1. NbWMo intermetallic [#156], at 4 GPa: GGA-PBE average DOS within approximately ±0.2 eV of the Fermi level 0.484 states/eV per atom, mean Fermi velocity ⟨vF⟩ 7.933 10⁵ m/s
2. cobalt selenide (CoSe) [#194]: GGA-PBE average DOS within approximately ±0.2 eV of the Fermi level 0.910 states/eV per atom, mean Fermi velocity ⟨vF⟩ 3.217 10⁵ m/s
3. GaAlNAs [#156], [11̄00] axis strained uniaxially by +3%: rev-vdW-DF2 average DOS within approximately ±0.2 eV of the Fermi level 0.131 states/eV per atom, stress along the uniaxial loading direction (positive for tension) 2.027 GPa
4. CoPtNi₆ intermetallic [#123]: r²SCAN average DOS within approximately ±0.2 eV of the Fermi level 1.080 states/eV per atom, electron spin polarization in an energy window around EF -71.27 %, largest local magnetic moment (spin contribution) 2.023 μB
5. zirconium chloride (ZrCl₃) [#193], -2% biaxial strain parallel to (112̄0): GGA-PBEsol (remark: doubtful) average DOS within approximately ±0.2 eV of the Fermi level 0.385 states/eV per atom
6. silver antimonide (Ag₃Sb) [#187]: r²SCAN average DOS within approximately ±0.2 eV of the Fermi level 0.319 states/eV per atom, mean Fermi velocity ⟨vF⟩ 10.44 10⁵ m/s
7. MgSn3O4 [Cm], on the lattice of MgZn3O4: GGA-PBE average DOS within approximately ±0.2 eV of the Fermi level 0.086 states/eV per atom
8. CdMnO2 [R-3m]: r²SCAN (remark: doubtful) average DOS within approximately ±0.2 eV of the Fermi level 0.071 states/eV per atom, electron spin polarization in an energy window around EF 87.44 %
9. CoNiCu intermetallic [#44]: GGA-PBE average DOS within approximately ±0.2 eV of the Fermi level 1.139 states/eV per atom, mean Fermi velocity ⟨vF⟩ 2.409 10⁵ m/s, electron spin polarization in an energy window around EF -72.96 %, largest local magnetic moment (spin contribution) 1.674 μB
10. RuFe intermetallic [#8], biaxially strained by +1% in the (001) plane, cell otherwise fixed: GGA-PBEsol (remark: doubtful) average DOS within approximately ±0.2 eV of the Fermi level 1.470 states/eV per atom, ΔE vs. the undeformed cell 5.508 meV/atom, mean biaxial stress (tension positive) 7.269 GPa
11. GaSbP₆ [#160], +2% biaxial strain parallel to (0001): MS2 average DOS within approximately ±0.2 eV of the Fermi level 0.172 states/eV per atom
12. NbMo₃C₂N₂ [#6]: LAK average DOS within approximately ±0.2 eV of the Fermi level 0.252 states/eV per atom
13. LaPt intermetallic [#63], using the ZrPt cell parameters: r2SCAN+rVV10 average DOS within approximately ±0.2 eV of the Fermi level 0.533 states/eV per atom, mean Fermi velocity ⟨vF⟩ 6.624 10⁵ m/s
14. ZrReS₃Te [#156], +2.4% biaxial strain parallel to (0001): r²SCAN average DOS within approximately ±0.2 eV of the Fermi level 0.624 states/eV per atom
15. cubic TiC: LDA+SOC average DOS within approximately ±0.2 eV of the Fermi level 0.152 states/eV per atom, mean Fermi velocity ⟨vF⟩ 5.447 10⁵ m/s
16. Ti [Im-3m]: GGA-PBEsol average DOS within approximately ±0.2 eV of the Fermi level 2.143 states/eV per atom, mean Fermi velocity ⟨vF⟩ 3.135 10⁵ m/s
17. Sc2In [P63/mmc], +1% biaxial strain in the (11-20) plane, other dimensions held: GGA-PBE average DOS within approximately ±0.2 eV of the Fermi level 1.369 states/eV per atom, ΔE vs. the undeformed cell 2.343 meV/atom, mean biaxial stress (tension positive) 1.438 GPa
18. ordered Hf₀.₂₅Zr₀.₇₅N [#221]: GGA-PBEsol average DOS within approximately ±0.2 eV of the Fermi level 0.322 states/eV per atom, isotropic shear modulus μ (Hill approximation) 165.0 GPa, E_Hill 412.7 GPa, elastic stiffness constant C11 615.6 GPa, elastic stiffness constant C12 105.8 GPa, elastic stiffness constant C44 122.4 GPa
19. CaNiPCl [#119]: GGA-PBE average DOS within approximately ±0.2 eV of the Fermi level 0.641 states/eV per atom
20. ReMn₅Pt₂ intermetallic [#123], +3% biaxial strain parallel to (001): GGA-PBEsol average DOS within approximately ±0.2 eV of the Fermi level 0.865 states/eV per atom, electron spin polarization in an energy window around EF -30.47 %, largest local magnetic moment (spin contribution) 3.255 μB
21. AlCu [P4/mmm]: GGA-PBE average DOS within approximately ±0.2 eV of the Fermi level 0.320 states/eV per atom
22. NiFe intermetallic [#166]: LAK average DOS within approximately ±0.2 eV of the Fermi level 0.727 states/eV per atom, mean Fermi velocity ⟨vF⟩ 4.073 10⁵ m/s, electron spin polarization in an energy window around EF -66.83 %, largest local magnetic moment (spin contribution) 2.844 μB; vs measured: Fe0.5Ni0.5 (alloy, Fm-3m): ordered moment 2.54 μB (single crystal, for Fe, 300 K, disordered, neutron scattering)
23. perovskite Ti₃AlC: RPBE average DOS within approximately ±0.2 eV of the Fermi level 0.572 states/eV per atom
24. tantalum niobium silicide (Ta₂NbSi₆) [#21], under uniaxial strain of +2.4% in the [010] direction, other dimensions fixed: LDA average DOS within approximately ±0.2 eV of the Fermi level 0.345 states/eV per atom
25. VPd3Ni2SiGe2 [Pm], +2.4% biaxial strain in the (001) plane, other dimensions held: GGA-PBEsol average DOS within approximately ±0.2 eV of the Fermi level 0.682 states/eV per atom, electron spin polarization in an energy window around EF -13.32 %, largest local magnetic moment (spin contribution) 1.180 μB, ΔE vs. the undeformed cell 16.55 meV/atom, mean biaxial stress (tension positive) 7.805 GPa
26. AlPSe₂Te₂, 2D form: optB88-vdW average DOS within approximately ±0.2 eV of the Fermi level 0.396 states/eV per atom
27. LaIrGe3 [I4mm], +2% biaxial strain in the (001) plane: r2SCAN+rVV10 average DOS within approximately ±0.2 eV of the Fermi level 0.316 states/eV per atom
28. Sb₂NAs [#115]: GGA-PBE average DOS within approximately ±0.2 eV of the Fermi level 0.263 states/eV per atom, mean Fermi velocity ⟨vF⟩ 4.482 10⁵ m/s
29. neodymium iridium boride (NdIr₃B₂) [#191], [112̄0] axis strained uniaxially by -1.2%: LDA average DOS within approximately ±0.2 eV of the Fermi level 1.949 states/eV per atom, electron spin polarization in an energy window around EF 90.14 %, largest local magnetic moment (spin contribution) 3.243 μB
30. sodium iron arsenide (NaFeAs) [#129], [001] axis strained uniaxially by -2%: revPBE (remark: doubtful) average DOS within approximately ±0.2 eV of the Fermi level 0.502 states/eV per atom
31. zirconium telluride (ZrTe₂), 2D form: r²SCAN average DOS within approximately ±0.2 eV of the Fermi level 0.224 states/eV per atom
32. ScZrMo₄ intermetallic [#216], at 10 GPa: BLYP average DOS within approximately ±0.2 eV of the Fermi level 0.662 states/eV per atom